Task: estimate the RPBE result for Al substituting for Si at the Σ9 (221)[1-10] symmetric tilt grain boundary in fluorite CoSi2 (1.27 nm² per solute atom) (remark: not checked against measurements).
Answer: change in ideal work of separation per segregant atom, Rice-Wang thermodynamic model, segregant remaining at its as-fractured site (negative if embrittling) 0.35 eV

Q: What does PBEsol (partly with r2SCAN force constants) + T-matrix give for In on C's site in 4H-SiC in P63mc (4H polytype, hexagonal (h) C site, charge +2, 3 unpaired electrons) (remark: not checked against measurements; the defect's scattering is probably a little low; a weak resonance can come from the cell's size; leaves out scattering by the defect's spin or reorientation; from a small supercell, whose images affect the defect strongly)?
A: The ν<sub>res</sub> for phonon scattering is 2.7 THz.

Task: estimate the ωB97M-V/SMD//B3LYP-D4 result for In-Sb bond breaking by H<sub>3</sub>PO<sub>4</sub>(aq) in InSb modeled as an In(OH)<sub>2</sub>(H<sub>2</sub>O)-SbH<sub>2</sub> cluster (3 additional explicit waters, etchant concentration 1 mol/L, via initial coordination of the entering group to the metal) (remark: this method missed its lab check; includes the metal's uptake of water; the metal may hold too few waters).
Answer: reactant-complex free energy at 25 °C, referenced to the free reactants -44.1 kJ mol⁻¹, ΔG of TS1 for In-O bond formation at 25 °C with respect to the separate reactants -18.5 kJ mol⁻¹, ΔG(INT1) at 25 °C relative to separated reactants (scissile bond intact, incoming non-water ligand coordinated to the metal) -66.2 kJ mol⁻¹, relative Gibbs energy of TS2 (2 H transfers, 25 °C, separated reactants = 0) 54.9 kJ mol⁻¹, Gibbs energy of the 2nd intermediate with respect to the infinitely separated reactants at 25 °C (bond retained, new group other than water coordinated to the metal) 3.2 kJ mol⁻¹ and Gibbs free energy of TS3 (In-Sb bond cleavage) relative to the separated reactants at 25 °C 12.5 kJ mol⁻¹

Q: What does harmonic transition-state theory on RPBE//rev-vdW-DF2 give for the reaction SiOH* → OH* + Si* on Mo(111)?
A: The log10(k<sub>1</sub>/s⁻¹), forward step, T = 200 °C is 11.4, the log10(k<sub>1</sub>/s⁻¹), forward step, T = 300 °C is 11.7, the log10(k<sub>1</sub>/s⁻¹), forward step, T = 400 °C is 11.9 and the common logarithm of the rate constant of the back reaction in s⁻¹ per site, at 300 °C and unit coverages is 7.4.

Q: What does r²SCAN give for the 15 O atoms (those within 4 Å of the defect) at an O vacancy holding one H (charge -1; as H on metal; the missing O was bonded to 1 In and 3 Ga; nearest metals Ga at 1.5 Å, Ga at 2.1 Å, Ga at 2.1 Å, In at 2.3 Å and In at 3.5 Å) in In-Ga-O in the amorphous phase (In:Ga at. ratio 1:5) (remark: not checked against measurements; a learned potential made the glass; metals trap two of the electrons, and in HSE06 such forms are almost never as stable as charge +1; without the cell's charged background, about 0.2 eV higher per unit of positive charge)?
A: The mean O 1s binding energy shift in the initial-state approximation, relative to the same atoms without the defect is -0.11 eV.

Q: What does RPBE give for H<sub>i</sub> diffusion in Cu (path: the lowest for long-range travel)?
A: The E<sub>mig</sub> is 0.31 eV.

Task: estimate the PBE0-D3(BJ)//ωB97X-D3(BJ) result for the gas-phase dissociative electron attachment e⁻ + RhMeF → RhF + CH3⁻ (remark: not checked against measurements).
Answer: E<sub>th</sub> (thermochemical, 0 K) 2.28 eV

Task: estimate the r2SCAN+rVV10 result for P21/c-phase Hf<sub>0.5</sub>Zr<sub>0.5</sub>O<sub>2</sub> with an uncompensated oxygen-vacancy concentration of 3.12% of oxygen sites (epitaxial constraint: polar phase (001), biaxial strain 0%, orientation of lowest energy for this phase, 1 SQS, Hf<sub>16</sub>Zr<sub>16</sub>O<sub>62</sub>) (remark: not checked against measurements).
Answer: pseudocubic lattice parameter, shortest axis 5.041 angstrom, intermediate pseudo-cubic cell parameter 5.240 angstrom and long-axis lattice parameter of the pseudocubic cell 5.247 angstrom

Q: What does r²SCAN give for a suspended (100)-oriented film, 2.87 nm in thickness, of NiSi<sub>2</sub> in #225 (21 atomic planes, top and bottom surfaces terminated by silicon)?
A: The electronic density of states at the Fermi energy, N(E<sub>F</sub>) is 0.278 states/(eV atom).

Q: What does ωB97X-D3(BJ) give for the transition state of the gas-phase oxidative addition Rh(acac)(CO) + SiH2Cl2 → Rh(SiH2Cl)(acac)Cl(CO) (singlet path, step 2 of 2; acac: acetylacetonate)?
A: The magnitude of the imaginary vibrational frequency is 44 cm⁻¹ and the net Hirshfeld charge on the first reactant moiety is 0.11 e.

Q: What does CCSD(T)//ωB97X-D3(BJ) give for gaseous SiHFClI (name: chlorofluoroiodosilane) (remark: not checked against measurements)?
A: The adiabatic electron affinity is 0.72 eV and the anion VDE is 2.50 eV.

Q: What does LAK on r2SCAN geometries give for heavily As-doped 4H-SiC (P6_3mc) with 2.08% substitution on the Si sublattice (1.0×10²¹ cm⁻³) (uncharged dopants in a regular array, each on a quasi-cubic site next to 4 carbon atoms, r2SCAN lattice as before doping, 3m symmetry at the dopant, SOC ignored) (remark: the same calculation in HSE06 missed its lab check; another form is close in energy, and other methods may prefer it)?
A: The calculated energy gap change of the dopant-free host with an equal number of excess electrons in a homogeneous neutralizing background is -0.025 eV, the optical effective mass of the undoped host with the same number of electrons added in a jellium background is 0.441 m_e and the intraband plasma frequency of the pure host at equal electron doping with a homogeneous neutralizing background is 1.77 eV.

Task: estimate the r²SCAN result for a C DB backed by three Si atoms near the interface of SiO<sub>2</sub> with the polar faces of 4H-SiC, interface model 4 (0.8 Å into the 4H-SiC from interface 2, the C face, (000-1), of 4H-SiC against SiO2, total charge 0, reaction: C• + H2 → C-H + H) (remark: one path at one site in one model; the same calculation in HSE06 missed its lab check).
Answer: activation barrier in the forward direction 0.61 eV, E<sub>a</sub>,rev 0.54 eV and energy of the final state relative to the initial state 0.06 eV

Task: estimate the r2SCAN with HSE06 band edges result for Sn on Pb's site in PbZrO3 in Pbam (on the 4g site with 4 O neighbours at a mean 2.50 Å, with the pure elements as reservoirs) (remark: not checked against measurements).
Answer: formation energy (E<sub>F</sub> = E<sub>g</sub>/2) 0.27 eV and most stable charge state with the Fermi level at midgap 0.00 e

Q: What does PBE0-D3(BJ) on r2SCAN+rVV10 geometries give for one N2 molecule in vitreous Al<sub>2</sub>O<sub>3</sub> (lowest-energy interstitial site of one cell, centre 2.35 Å from the nearest pristine host atom, shortest contact with the host N···Al 2.20 Å) (remark: not checked against measurements; a learned potential made the glass; for the intact gas, which may also react with the glass)?
A: The solution energy (relative to the free gas, negative if bound) is 1.49 eV.

Task: estimate the harmonic transition-state theory on optB88-vdW//rev-vdW-DF2 result for dissociation of adsorbed CH<sub>3</sub>CH(CH<sub>3</sub>)O into adsorbed CH<sub>3</sub>CHCH<sub>3</sub> and an adsorbed O atom on Al-terminated γ-TiAl(110) (remark: the same calculation in rev-vdW-DF2 missed its lab check on barriers).
Answer: log10(k<sub>1</sub>/s⁻¹), forward step, T = 200 °C 5.3, log10(k<sub>1</sub>/s⁻¹), forward step, T = 300 °C 6.7, log10(k<sub>1</sub>/s⁻¹), forward step, T = 400 °C 7.8 and common logarithm of the rate constant of the back reaction in s⁻¹ per site, at 300 °C and unit coverages -2.5